* Y3ZnGa2 [P4/mmm]: HSE12s (remark: doubtful) density of states within about 0.2 eV of the Fermi level 0.415 states/eV per atom
* Y2CrMoCSi2 [Cm], (010) surface, 3.7 Å film: DFT (r2SCAN) density of states within about 0.2 eV of the Fermi level 0.521 states/eV per atom
* Fe2Ni3Cu [P4/mmm], (110) surface, 3.5 Å film: N12 density of states within about 0.2 eV of the Fermi level 1.243 states/eV per atom, spin polarisation near the Fermi level -70.35 %, largest spin moment on one atom 2.881 μB
* (110) Y8FeGa2 surface [C2/m], 14.3 Å thin film: DFT (LDA) density of states within about 0.2 eV of the Fermi level 1.181 states/eV per atom
* (11-20) Sc4SnC2Se surface [P-6m2], 8.5 Å thin film: DFT (PBEsol) (remark: doubtful) density of states within about 0.2 eV of the Fermi level 0.190 states/eV per atom
* tolbachite (CuCl2) [C2/m], sheet, 3 layers: rev-vdW-DF2 density of states within about 0.2 eV of the Fermi level 0.405 states/eV per atom, spin polarisation near the Fermi level -15.21 %, largest spin moment on one atom 0.461 μB
* Sc5SiSe4 [I4/m]: DFT (r2SCAN) density of states within about 0.2 eV of the Fermi level 0.485 states/eV per atom
* Co2ZnAl3 [P4/mmm], (110) surface, 6.1 Å film: DFT (r2SCAN) density of states within about 0.2 eV of the Fermi level 0.325 states/eV per atom, largest spin moment on one atom 1.295 μB